[MACE-MPA-0 (machine-learned potential)] Hf4 O10 Ti1 (space group C2/m, #12) (remark: without LO-TO splitting): highest zone-center phonon = 654 cm⁻¹
[EAM (force field)] MgPd6Au (space group P4/mmm) (remark: without LO-TO splitting): highest zone-center phonon = 335 cm⁻¹
[SevenNet-0 (machine-learned potential)] rubidium cadmium tribromide (RbCdBr₃) (space group Pm3̄m, #221) (remark: without LO-TO splitting): highest zone-center phonon = 135 cm⁻¹
[PET-OMat-S+D3(BJ) (machine-learned potential)] Ga2 Se1 Te1 (space group P6̄m2, #187), at 4 GPa (remark: without LO-TO splitting): highest zone-center phonon = 310 cm⁻¹
[GFN1-xTB (tight binding)] Ge2 Sn1 (space group P3̄m1, #164) (remark: without LO-TO splitting): highest zone-center phonon = 274 cm⁻¹
[PBE] Al1 N4 Sc1 Y2 (space group I4/mmm, #139) (remark: without LO-TO splitting): highest zone-center phonon = 610 cm⁻¹
[PBEsol] Cu7 In1 O4 (space group C2/m, #12), -2% biaxial strain in the (001) plane (remark: without LO-TO splitting): highest zone-center phonon = 664 cm⁻¹
[PBE] Ag1 Mo1 (space group Cmmm, #65), -2% biaxial strain in the (100) plane (remark: without LO-TO splitting): highest zone-center phonon = 203 cm⁻¹
[PBEsol] Al4 N5 Y1 (space group C2/m, #12) (remark: without LO-TO splitting): highest zone-center phonon = 737 cm⁻¹
[PBEsol] Br1 Cd1 I1, freestanding sheet, +0.8% biaxial strain in its plane (remark: without LO-TO splitting): highest zone-center phonon = 160 cm⁻¹
[PET-MAD-S 1.6 (machine-learned potential)] Al1 In1 Sb2 (space group P4̄m2, #115) (remark: without LO-TO splitting): highest zone-center phonon = 307 cm⁻¹
[SevenNet-0 (machine-learned potential)] Al2 As1 Sb1 (space group R3m, #160), +3% uniaxial strain along [11-20] (remark: without LO-TO splitting): highest zone-center phonon = 310 cm⁻¹
[SevenNet-l3i5 (machine-learned potential)] Co1 Ru1 (space group Cmmm, #65) (remark: doubtful: it relaxed to a cell whose proportions differ from the given one's by over 8%; without LO-TO splitting): highest zone-center phonon = 215 cm⁻¹
[PBEsol] NiAl2 (space group P-3m1), +1.5% biaxial strain in the (0001) plane (remark: without LO-TO splitting): highest zone-center phonon = 355 cm⁻¹
[SevenNet-l3i5 (machine-learned potential)] Ba2YAg3O6 (space group P4/mmm) (remark: without LO-TO splitting): highest zone-center phonon = 660 cm⁻¹
[r2SCAN] zinc indium selenide (ZnIn₂Se₄) (space group I4̄, #82) (remark: without LO-TO splitting): highest zone-center phonon = 215 cm⁻¹